{"compound": "tetragonal zinc indium aluminum selenide Zn4In3Al5Se16", "space_group": "P-4", "method": "r2SCAN+rVV10", "ΔEf [eV atom⁻¹]": -0.9}
{"compound": "cubic DyMg3 intermetallic", "space_group": "Fm-3m", "method": "DFT (r2SCAN)", "ΔEf [eV atom⁻¹]": -0.1}
{"compound": "rhombohedral KNi2Cu2Sn2 intermetallic", "space_group": "R-3m", "method": "DFT (r2SCAN)", "ΔEf [eV atom⁻¹]": -0.1}
{"compound": "Lu2MgSe4", "space_group": "R-3m", "method": "DFT (r2SCAN)", "ΔEf [eV atom⁻¹]": -1.8}
{"compound": "B2 LuIr", "space_group": "Pm-3m", "method": "DFT (PBE)", "ΔEf [eV atom⁻¹]": -0.9, "experimental value": "formation enthalpy -171 kJ/mol, or -0.886 eV/atom (298 K, high temperature calorimetry)"}
{"compound": "K2ThP2", "space_group": "P-3m1", "method": "r2SCAN+rVV10", "ΔEf [eV atom⁻¹]": -0.9}
{"compound": "C15 NaPt2", "method": "DFT (PBE)", "ΔEf [eV atom⁻¹]": -0.4}
{"compound": "triclinic Cr2BrCl4F", "space_group": "P1", "method": "r2SCAN+rVV10", "ΔEf [eV atom⁻¹]": -1.7}
{"compound": "PbOF", "space_group": "C2/c", "method": "optB86b-vdW", "ΔEf [eV atom⁻¹]": -1.6}
{"compound": "LiMgTa4O12", "space_group": "I41md", "method": "DFT (r2SCAN)", "ΔEf [eV atom⁻¹]": -2.9}
{"compound": "rhombohedral Na2Cd(CO3)2", "space_group": "R-3", "method": "DFT (r2SCAN)", "ΔEf [eV atom⁻¹]": -1.7}
{"compound": "cubic technetium arsenide Tc3As7", "space_group": "Im-3m", "method": "DFT (r2SCAN)", "ΔEf [eV atom⁻¹]": -0.2}